Simulation summary

At the r2SCAN level, LiSi<sub>2</sub>As<sub>3</sub> (Cmc2<sub>1</sub>, #36) shows a ρ of 3.68 g/cm3, an E<sub>hull</sub> (compound itself excluded from the hull) of 28 meV atom⁻¹ and a cohesive energy E<sub>c</sub> of 3.52 eV atom⁻¹.
At the r2SCAN+rVV10 level, ScNHI (Cmcm) shows a ρ of 3.93 g/cm3, an E<sub>hull</sub> (compound itself excluded from the hull) of 72 meV atom⁻¹ and a cohesive energy E<sub>c</sub> of 4.53 eV atom⁻¹.
At the PBEsol level, SrPd3B2 (P6/mmm) shows a ρ of 8.45 g/cm3 and a DOS(E<sub>F</sub>) of 0.47 per eV per atom.
At the r2SCAN level, Sr6Ni2ZnGe (Pmm2) shows a ρ of 3.56 g/cm3, an E<sub>hull</sub> (compound itself excluded from the hull) of 46 meV atom⁻¹, a cohesive energy E<sub>c</sub> of 2.76 eV atom⁻¹ and a DOS(E<sub>F</sub>) of 0.71 per eV per atom.
According to r2SCAN+rVV10, NaCs<sub>2</sub>As<sub>7</sub> (R3m, #160) has a ρ of 4.12 g/cm3, an E<sub>hull</sub> (compound itself excluded from the hull) of 60 meV atom⁻¹ and a cohesive energy E<sub>c</sub> of 2.81 eV atom⁻¹.
At the r2SCAN level, Nb<sub>2</sub>BiSmO<sub>8</sub> (C2, #5) shows a ρ of 7.13 g/cm3 and an E<sub>hull</sub> (compound itself excluded from the hull) of 10 meV atom⁻¹.
According to r2SCAN+rVV10, Hg<sub>3</sub>Sb<sub>2</sub>Se<sub>6</sub> (I-43m, #217) has a ρ of 6.25 g/cm3 and a cohesive energy E<sub>c</sub> of 2.43 eV atom⁻¹.
According to r2SCAN, Ga<sub>2</sub>ZrMg (P4/mmm, #123) has a ρ of 5.83 g/cm3, a cohesive energy E<sub>c</sub> of 3.73 eV atom⁻¹ and a DOS(E<sub>F</sub>) of 0.337 per eV per atom.
At the r2SCAN level, PbAu<sub>4</sub> (I4/m, #87) shows a ρ of 16.63 g/cm3, an E<sub>hull</sub> (compound itself excluded from the hull) of 85 meV atom⁻¹ and a DOS(E<sub>F</sub>) of 0.36 per eV per atom.
According to r2SCAN, LiMnP2 (P63/mmc) has a ρ of 3.79 g/cm3, an E<sub>hull</sub> (compound itself excluded from the hull) of 234 meV atom⁻¹ and a cohesive energy E<sub>c</sub> of 3.28 eV atom⁻¹.
At the r2SCAN level, VNbRb<sub>2</sub>O<sub>6</sub> (C222<sub>1</sub>, #20) shows a ρ of 3.85 g/cm3 and a cohesive energy E<sub>c</sub> of 5.58 eV atom⁻¹.
At the r2SCAN level, ZnTcSc<sub>2</sub> (P4/mmm, #123) shows a ρ of 5.91 g/cm3, an E<sub>hull</sub> (compound itself excluded from the hull) of 25 meV atom⁻¹, a cohesive energy E<sub>c</sub> of 4.27 eV atom⁻¹ and a DOS(E<sub>F</sub>) of 0.96 per eV per atom.
At the r2SCAN level, sodium potassium fluorosilicate (KNaSiF<sub>6</sub>) (P312, #149) shows a ρ of 2.50 g/cm3 and a cohesive energy E<sub>c</sub> of 4.68 eV atom⁻¹.
According to r2SCAN+rVV10, TlFe3Te3 (P63/m) (no spin) has a ρ of 8.25 g/cm3, a cohesive energy E<sub>c</sub> of 3.31 eV atom⁻¹ and a DOS(E<sub>F</sub>) of 1.011 per eV per atom.
At the r2SCAN level, BaCl<sub>3</sub> (P2<sub>1</sub>/m, #11) shows a ρ of 3.17 g/cm3, a cohesive energy E<sub>c</sub> of 3.48 eV atom⁻¹ and a DOS(E<sub>F</sub>) of 0.124 per eV per atom.
According to PBE, SnNaSbS<sub>3</sub> (P3m1, #156) has a ρ of 4.11 g/cm3, an E<sub>hull</sub> (compound itself excluded from the hull) of 43 meV atom⁻¹ and a cohesive energy E<sub>c</sub> of 3.26 eV atom⁻¹.
At the r2SCAN level, KCdCO<sub>3</sub>F (P-6c2, #188) shows a ρ of 3.78 g/cm3, an E<sub>hull</sub> (compound itself excluded from the hull) of -23 meV atom⁻¹ and a cohesive energy E<sub>c</sub> of 4.64 eV atom⁻¹.
At the r2SCAN level, AlLi<sub>8</sub>N (P3m1, #156) shows a ρ of 0.86 g/cm3, an E<sub>hull</sub> (compound itself excluded from the hull) of 13 meV atom⁻¹, a cohesive energy E<sub>c</sub> of 2.41 eV atom⁻¹ and a DOS(E<sub>F</sub>) of 0.38 per eV per atom.
At the PBE level, Y<sub>2</sub>CI (P6<sub>3</sub>/mmc, #194) shows a ρ of 5.79 g/cm3, an E<sub>hull</sub> (compound itself excluded from the hull) of -42 meV atom⁻¹, a cohesive energy E<sub>c</sub> of 5.17 eV atom⁻¹ and a DOS(E<sub>F</sub>) of 0.58 per eV per atom.
At the r2SCAN+rVV10 level, Ir<sub>2</sub>SnTe<sub>4</sub> (Fd-3m, #227) shows a ρ of 8.65 g/cm3, a cohesive energy E<sub>c</sub> of 4.25 eV atom⁻¹ and a DOS(E<sub>F</sub>) of 0.484 per eV per atom.
At the r2SCAN+rVV10 level, LaCl2 (I4/mmm) shows a ρ of 4.68 g/cm3, a cohesive energy E<sub>c</sub> of 4.80 eV atom⁻¹ and a DOS(E<sub>F</sub>) of 0.299 per eV per atom.
At the r2SCAN level, BaCu2Sb2 (I4/mmm) shows a ρ of 6.96 g/cm3, an E<sub>hull</sub> (compound itself excluded from the hull) of 36 meV atom⁻¹, a cohesive energy E<sub>c</sub> of 3.50 eV atom⁻¹ and a DOS(E<sub>F</sub>) of 0.35 per eV per atom.
According to r2SCAN, RbSrBi2O6 (P4/mmm) has a ρ of 7.38 g/cm3, an E<sub>hull</sub> (compound itself excluded from the hull) of 4 meV atom⁻¹, a cohesive energy E<sub>c</sub> of 4.05 eV atom⁻¹ and a DOS(E<sub>F</sub>) of 0.08 per eV per atom.
At the r2SCAN level, AlWC<sub>2</sub> (P-6m2, #187) shows a ρ of 9.54 g/cm3, an E<sub>hull</sub> (compound itself excluded from the hull) of 430 meV atom⁻¹, a cohesive energy E<sub>c</sub> of 6.45 eV atom⁻¹ and a DOS(E<sub>F</sub>) of 0.51 per eV per atom.